Calculated properties

compound, symmetry, case, theory, remark, result
4H-silicon carbide, -, "N_i–As_Si, 4H polytype, charge +1, C1 symmetry, local vibrational mode: the 2nd highest of 4", DFT-r2SCAN, -, harmonic wavenumber shift Δν for ¹⁵N-for-¹⁴N substitution at the defect's nitrogen atom -25.2 cm^-1
hexagonal lanthanum oxide, #164, "H_i–Si_La, charge +2, C1 but nearly Cs symmetry, local vibrational mode: the highest of 7, mainly a stretch of O-H", DFT-r2SCAN, may depend on the cell's size and k-points, Δω_harm (H→D at the defect) -969.5 cm^-1; H/D wavenumber ratio in the harmonic approximation on deuteration of the defect 1.374; ¹⁶O → ¹⁸O isotope shift of the harmonic frequency for an O atom 0.97 Å from the defect H atom -11.5 cm^-1
alpha-gallium nitride, -, "N_i–B_Ga, charge +1, Cs symmetry, local vibrational mode: the highest of 8, mainly a stretch of N-N", DFT-r2SCAN, -, harmonic wavenumber shift Δν for ¹⁵N-for-¹⁴N substitution at the defect's nitrogen atom -25.2 cm^-1; harmonic mode shift Δν on ¹⁵N labelling of one ¹⁴N site 1.27 Å away from the defect N -23.7 cm^-1
CuAu-I ordered InGaAs2, P-4m2, "S on As's site next to a vacancy of In, In and Ga in alternate (001) planes (the real alloy is mostly random), charge -2, Cs symmetry, local vibrational mode: the only one", DFT-r2SCAN, may lie within the host's longitudinal optical band, harmonic frequency shift Δω for ³⁴S relative to ³²S at the defect's sulfur site -5.6 cm^-1
ZB gallium arsenide, -, "Li_i–Zn_Ga, charge 0, C2v symmetry, local vibrational mode: the 2nd highest of 3", DFT-r2SCAN, -, harmonic frequency shift on replacing the defect's ⁷Li with ⁶Li 26.5 cm^-1
diamond (carbon), -, "C_i–C_i, charge -1, C1 symmetry, local vibrational mode: the 9th highest of 9 found about its light atoms, mostly of atoms other than the defect's C and C", DFT-r2SCAN, -, ¹²C→¹³C isotope shift of the harmonic frequency with both defect C atoms substituted -2.1 cm^-1
ZB indium phosphide, -, "H_i–S_P, charge 0, C3v symmetry, local vibrational mode: the 3rd highest of 4 found about its light atoms, 2-fold degenerate, in a phonon gap", DFT-r2SCAN, "its lab check passed, but had no case like this; the structure may be metastable in r2SCAN", harmonic frequency shift Δω for ³⁴S relative to ³²S at the defect's sulfur site -6.3 cm^-1
2H-tungsten disulfide, #194, "H_i–V_W, 2H polytype, at the measured lattice, charge 0, Cs symmetry, local vibrational mode: the 2nd highest of 3, a bend or wag of H across its bond to S", DFT-r2SCAN, -, Δω_harm (H→D at the defect) -197.3 cm^-1; H/D wavenumber ratio in the harmonic approximation on deuteration of the defect 1.384; vibrational isotope shift Δν in the harmonic approximation with one S lying 1.35 Å from the defect's H changed from ³²S to ³⁴S -0.7 cm^-1
cubic yttrium oxide, #206, "Si_Y–N_O, charge +2, C1 symmetry, local vibrational mode: the 4th highest of 5", DFT-r2SCAN, "its lab check passed, but had no case like this", change in harmonic wavenumber when the defect's silicon-28 atom is replaced by silicon-30 -3.4 cm^-1; harmonic wavenumber shift Δν for ¹⁵N-for-¹⁴N substitution at the defect's nitrogen atom -2.6 cm^-1; ¹⁶O → ¹⁸O isotope shift of the harmonic frequency for an O atom 1.68 Å from the defect Si atom -22.4 cm^-1
monoclinic zirconia, #14, "H_i–Cl_O, charge -1, at a 3-fold site of O, C1 symmetry, local vibrational mode: the highest of 3", DFT-r2SCAN, -, Δω_harm (H→D at the defect) -440.7 cm^-1; H/D wavenumber ratio in the harmonic approximation on deuteration of the defect 1.400
α-alumina, #167, "La_Al–C_Al, charge 0, C1 symmetry, local vibrational mode: the 3rd highest of 3, mainly a stretch of O-C", DFT-r2SCAN, "its lab check passed, but had no case like this", Δω_harm (¹²C→¹³C at defect C) -8.8 cm^-1; ¹⁶O → ¹⁸O isotope shift of the harmonic frequency for an O atom 1.44 Å from the defect C atom -17.7 cm^-1
bixbyite In2O3, Ia-3, "Mg on In's site, charge -1, S6 symmetry, local vibrational mode: the only one, in a phonon gap", DFT-r2SCAN, "its lab check passed, but had no case like this; may lie within the host's longitudinal optical band", ²⁴Mg → ²⁶Mg isotope shift of the harmonic frequency (defect Mg atom substituted) -3.5 cm^-1
wurtzite AlN, P63mc, "Zr on Al's site next to interstitial H, charge 0, Cs symmetry, local vibrational mode: the highest of 3, mainly a stretch of Zr-H", DFT-r2SCAN, -, Δω_harm (H→D at the defect) -532.6 cm^-1; H/D wavenumber ratio in the harmonic approximation on deuteration of the defect 1.402
diamond-cubic Ge, Fd-3m, "C on Ge's site next to N on Ge's site, at the measured lattice, charge -3, C1 symmetry, local vibrational mode: the 4th highest of 5", DFT-r2SCAN, -, harmonic wavenumber shift Δν for ¹⁵N-for-¹⁴N substitution at the defect's nitrogen atom -1.9 cm^-1; Δω_harm (¹²C→¹³C at defect C) -13.3 cm^-1
polar orthorhombic hafnium oxide, #29, "H_i–Y_Hf, charge +1, C1 symmetry, local vibrational mode: the 2nd highest of 2, a bend or wag of H across its bond to O", DFT-r2SCAN, -, ¹⁶O → ¹⁸O isotope shift of the harmonic frequency for an O atom 0.97 Å from the defect H atom -2.1 cm^-1
beta-gallium oxide, -, "Li_i defect, charge +1, Cs symmetry, local vibrational mode: the only one, mainly a stretch of O-Li", DFT-r2SCAN, "its lab check passed, but had no case like this", harmonic frequency shift on replacing the defect's ⁷Li with ⁶Li 55.7 cm^-1; ¹⁶O → ¹⁸O isotope shift of the harmonic frequency for an O atom 1.74 Å from the defect Li atom -6.6 cm^-1